r2SCAN-L run on B4 Mo2 Nb1 V1 [Amm2, no. 38] finished: density of states within about 0.4 eV of the Fermi level = 0.429 states/eV per atom
DFT (LDA) run on Li2PbPH [Cmcm] finished: density of states within about 0.4 eV of the Fermi level = 0.136 states/eV per atom
vdW-DF2 run on Co2 Mg1 Si2 Zn3 [P3m1, no. 156] finished: density of states within about 0.4 eV of the Fermi level = 0.311 states/eV per atom
rSCAN run on Mn1 Ni2 Ta1 [I4/mmm, no. 139] finished: density of states within about 0.4 eV of the Fermi level = 0.631 states/eV per atom, spin polarisation near the Fermi level = -48.00 %, largest spin moment on one atom = 2.861 μB
DFT-r2SCAN run on Pt3 Ta2 Zn3 [Pmc21, no. 26], 2 + 2 superlattice finished: density of states within about 0.4 eV of the Fermi level = 0.496 states/eV per atom
DFT-PBEsol run on VFeNi2 [P4/mmm] (remark: doubtful) finished: density of states within about 0.4 eV of the Fermi level = 0.831 states/eV per atom, spin polarisation near the Fermi level = -57.53 %, largest spin moment on one atom = 1.404 μB, magnetocrystalline anisotropy (positive for an easy axis) = -0.002 meV/atom, magnetocrystalline anisotropy per volume (positive for an easy axis) = -0.028 MJ/m³, orbital moment of the most magnetic element = 0.045 μB
rVV10 run on Nb1 Pt2 Se6 Ta1 Te2 [P3m1, no. 156], 1 + 1 superlattice finished: density of states within about 0.4 eV of the Fermi level = 0.400 states/eV per atom
DFT-PBEsol run on Al2 Pt2 Rh1 [Cmmm, no. 65] finished: density of states within about 0.4 eV of the Fermi level = 0.273 states/eV per atom